Simulation summary

At the r2SCAN level, KCrI₃ [Pnma, No. 62] shows a D_calc of 4.31 g/cm3, a decomposition energy (negative if stable) of 41 meV per atom and a cohesive energy of 2.64 eV atom⁻¹.
At the r2SCAN level, Li3CaSiN3 [C2/m] shows a D_calc of 2.68 g/cm3 and a cohesive energy of 4.29 eV atom⁻¹.
At the r2SCAN level, V₃C₂ [R3̄m, No. 166] shows a D_calc of 5.84 g/cm3, a decomposition energy (negative if stable) of 21 meV per atom, a cohesive energy of 6.45 eV atom⁻¹ and a Fermi-level density of states of 0.47 per eV per atom.
At the r2SCAN level, Lu2Ru3Cd [P63/mmc] shows a D_calc of 11.60 g/cm3, a decomposition energy (negative if stable) of 121 meV per atom, a cohesive energy of 5.02 eV atom⁻¹ and a Fermi-level density of states of 0.62 per eV per atom.